With DFT-r2SCAN, we obtain for Sr3InO (space group Pm-3m) a density of electronic states g(E) within roughly 0.2 eV on either side of the Fermi level of 0.830 states/eV per atom, an orientationally averaged unscreened plasma frequency of 3.087 eV and an orientation-averaged ρλ product of 21.86 10⁻¹⁶ Ω m².
Calculations on MoPd6Al (space group P4/mmm) with DFT (LDA) yield a density of electronic states g(E) within roughly 0.2 eV on either side of the Fermi level of 0.777 states/eV per atom and a largest local magnetic moment (spin contribution) of 0.000 μB.
Calculations on YCuAs (space group P6_3/mmc) with HISS yield a density of electronic states g(E) within roughly 0.2 eV on either side of the Fermi level of 0.429 states/eV per atom.
With DFT-PBEsol, we obtain for Y2CuAl3 (space group Cm) a density of electronic states g(E) within roughly 0.2 eV on either side of the Fermi level of 0.668 states/eV per atom, a modulus of rigidity (Hill average) of 53.59 GPa, an aggregate Young's modulus Y (VRH) of 132.2 GPa, an orientationally averaged unscreened plasma frequency of 3.203 eV, an orientation-averaged ρλ product of 17.78 10⁻¹⁶ Ω m² and a VRH Poisson's ratio of 0.233.
With DFT-HSE06, we obtain for Cu5Al (space group P-62m) a density of electronic states g(E) within roughly 0.2 eV on either side of the Fermi level of 0.223 states/eV per atom.
With LDA (VWN), we obtain for LuIr2Al3 (space group P6/mmm) a density of electronic states g(E) within roughly 0.2 eV on either side of the Fermi level of 0.549 states/eV per atom.
Calculations on CaF2-type nickel disilicide (under +2.25% shear between [110] and [001]) with DFT-PBEsol yield a density of electronic states g(E) within roughly 0.2 eV on either side of the Fermi level of 0.301 states/eV per atom, an average electron speed at the Fermi level of 6.435 10⁵ m/s, a strain-induced change in total energy of 1.543 meV per atom and a shearing stress of 1.747 GPa.
With BLYP, we obtain for BaLaCd2Zn2 (space group P-3m1) (constrained to the BaLaAu2Zn2 lattice) a density of electronic states g(E) within roughly 0.2 eV on either side of the Fermi level of 1.078 states/eV per atom.
Calculations on TaNbPd2 (space group P4/mmm) with DFT-PBEsol yield a density of electronic states g(E) within roughly 0.2 eV on either side of the Fermi level of 0.765 states/eV per atom, a modulus of rigidity (Hill average) of 83.07 GPa, an aggregate Young's modulus Y (VRH) of 221.5 GPa, an elastic tensor component C11 of 271.2 GPa, an elastic tensor component C12 of 228.5 GPa and an elastic tensor component C13 of 159.3 GPa.
Calculations on VRuCoSi3 (space group R3m) (at 12 GPa) with TM yield a density of electronic states g(E) within roughly 0.2 eV on either side of the Fermi level of 0.647 states/eV per atom.
With DFT (LDA), we obtain for WCo5 (space group P-62m) a density of electronic states g(E) within roughly 0.2 eV on either side of the Fermi level of 1.200 states/eV per atom, a spin polarisation in the vicinity of the Fermi level of -20.79 % and a largest local magnetic moment (spin contribution) of 0.733 μB.
Calculations on AuGeBi (space group P3m1) with HSE03+SOC yield a density of electronic states g(E) within roughly 0.2 eV on either side of the Fermi level of 0.384 states/eV per atom and an average electron speed at the Fermi level of 9.552 10⁵ m/s.
With DFT-PBEsol, we obtain for Al2Ir (space group Pmmm) (on the lattice of Al2Cu) (remark: doubtful) a density of electronic states g(E) within roughly 0.2 eV on either side of the Fermi level of 0.360 states/eV per atom.
Calculations on NbNi2 (space group Immm) with TM yield a density of electronic states g(E) within roughly 0.2 eV on either side of the Fermi level of 0.731 states/eV per atom and an average electron speed at the Fermi level of 3.775 10⁵ m/s.
Calculations on MoCu2Al (space group P6_3/mmc) with LDA (VWN) yield a density of electronic states g(E) within roughly 0.2 eV on either side of the Fermi level of 1.144 states/eV per atom, a spin polarisation in the vicinity of the Fermi level of 2.98 % and a largest local magnetic moment (spin contribution) of 0.099 μB.
Calculations on Ti2GaP (space group R-3m) with DFT (LDA) yield a density of electronic states g(E) within roughly 0.2 eV on either side of the Fermi level of 0.628 states/eV per atom and an average electron speed at the Fermi level of 2.357 10⁵ m/s.
With DFT-PBEsol, we obtain for WAl3 (space group Pm-3m) (constrained to the TiAl3 lattice) a density of electronic states g(E) within roughly 0.2 eV on either side of the Fermi level of 0.780 states/eV per atom and an average electron speed at the Fermi level of 4.078 10⁵ m/s.
Calculations on Al3ZnIn2 (space group P4/mmm) with r²SCAN+SOC (remark: doubtful) yield a density of electronic states g(E) within roughly 0.2 eV on either side of the Fermi level of 0.365 states/eV per atom.
Calculations on SbB3As4 (space group P-4m2) with GFN1-xTB (tight binding) yield a density of electronic states g(E) within roughly 0.2 eV on either side of the Fermi level of 0.235 states/eV per atom.
With DFT-HSE06, we obtain for Sn2GePb5 (space group Pm) (biaxially strained by +3% in the (001) plane) a density of electronic states g(E) within roughly 0.2 eV on either side of the Fermi level of 0.151 states/eV per atom and an average in-plane stress (tensile positive) of 1.956 GPa.
With DFT-r2SCAN, we obtain for V2Cu3 (space group I4/mmm) a density of electronic states g(E) within roughly 0.2 eV on either side of the Fermi level of 0.917 states/eV per atom.
With mBEEF, we obtain for AlB2-type MgB2 (space group P6/mmm) (-3% uniaxial strain along [11-20]) a density of electronic states g(E) within roughly 0.2 eV on either side of the Fermi level of 0.207 states/eV per atom, an average electron speed at the Fermi level of 8.799 10⁵ m/s and a uniaxial stress (+ tensile, − compressive) of -11.94 GPa.
Calculations on CaAg2Ga (space group R-3m) with LDA+SOC yield a density of electronic states g(E) within roughly 0.2 eV on either side of the Fermi level of 0.399 states/eV per atom and an average electron speed at the Fermi level of 8.196 10⁵ m/s.
With DFT-PBEsol, we obtain for TaAl (space group P2_13) (constrained to the TaSi lattice) a density of electronic states g(E) within roughly 0.2 eV on either side of the Fermi level of 0.747 states/eV per atom.
With r²SCAN+rVV10, we obtain for Ca2Co3Au (space group R-3m) (biaxially strained by +1% in the (10-10) plane) a density of electronic states g(E) within roughly 0.2 eV on either side of the Fermi level of 0.594 states/eV per atom, a spin polarisation in the vicinity of the Fermi level of -59.03 % and a largest local magnetic moment (spin contribution) of 1.699 μB.
With LAK, we obtain for TaSnSe2 (space group P-6m2) a density of electronic states g(E) within roughly 0.2 eV on either side of the Fermi level of 0.374 states/eV per atom and an average electron speed at the Fermi level of 5.499 10⁵ m/s.
Calculations on MgAgZn2 (space group I4/mmm) with HSE12 yield a density of electronic states g(E) within roughly 0.2 eV on either side of the Fermi level of 0.221 states/eV per atom and an average electron speed at the Fermi level of 11.91 10⁵ m/s.
Calculations on PtCo2Al (space group I-4m2) with AM05 yield a density of electronic states g(E) within roughly 0.2 eV on either side of the Fermi level of 1.054 states/eV per atom, an average electron speed at the Fermi level of 2.238 10⁵ m/s, a spin polarisation in the vicinity of the Fermi level of -63.09 % and a largest local magnetic moment (spin contribution) of 1.482 μB.
With DFT (LDA), we obtain for YCuZnAl (space group R3m) a density of electronic states g(E) within roughly 0.2 eV on either side of the Fermi level of 0.561 states/eV per atom and an average electron speed at the Fermi level of 4.829 10⁵ m/s.
With M06-SX, we obtain for MgScPtRh (space group F-43m) a density of electronic states g(E) within roughly 0.2 eV on either side of the Fermi level of 0.188 states/eV per atom and an average electron speed at the Fermi level of 6.733 10⁵ m/s.
Calculations on W5Al (space group P4/mmm) (constrained to the Cr5Al lattice) with EV93 yield a density of electronic states g(E) within roughly 0.2 eV on either side of the Fermi level of 0.738 states/eV per atom.
Calculations on Fe3Al (space group Fm-3m) with AM05 yield a density of electronic states g(E) within roughly 0.2 eV on either side of the Fermi level of 0.949 states/eV per atom, an average electron speed at the Fermi level of 2.214 10⁵ m/s, a spin polarisation in the vicinity of the Fermi level of -19.21 % and a largest local magnetic moment (spin contribution) of 2.289 μB. In the lab, it shows an ordered moment of 2.18 μB (DO3, for Fe, 300 K, Fe_II site, spin moment, corrected to perfect atomic order).